{"formula": "hexagonal AuWS₂", "sg": "P6₃/mmc", "xc": "GGA-PBE", "calculated VBM–CBM gap [eV]": 0.00}
{"formula": "monoclinic Rb₄PdSb₄", "sg": "C2/m", "xc": "r2SCAN+rVV10", "calculated VBM–CBM gap [eV]": 0.52}
{"formula": "monoclinic LuYBr₃", "sg": "C2/m", "xc": "HSE", "calculated VBM–CBM gap [eV]": 1.13}
{"formula": "Ba2InS3Br", "sg": "Amm2", "xc": "DD-RSH-CAM with spin-orbit coupling", "calculated VBM–CBM gap [eV]": 3.93}
{"formula": "monoclinic LiOH·H₂O", "sg": "Pm", "xc": "r2SCAN+rVV10", "calculated VBM–CBM gap [eV]": 5.52}
{"formula": "Tl2AgCuTe2", "sg": "P21/m", "xc": "HSE", "calculated VBM–CBM gap [eV]": 0.72}
{"formula": "hexagonal Mn₃Co₃SiP₂", "sg": "P-6", "xc": "GGA-PBE", "calculated VBM–CBM gap [eV]": 0.00}
{"formula": "monoclinic PbSnBr₄", "sg": "P2₁", "xc": "rev-vdW-DF2", "calculated VBM–CBM gap [eV]": 2.20}